DFT results

Compound	Case	Functional	Remark	Defect level (+1/-1) above EV of a-In3GaZn2O8 [eV]
Ga-on-Hf substitutional defect near the amorphous HfO2/amorphous In3GaZn2O8 heterointerface	5.8 Å into the amorphous HfO2 from interface 2, at a site bonded to 6 O	TASK	one site in one model; involves a charge at which the stack's own anions bond to each other; the same calculation in HSE06 missed its lab check	0.35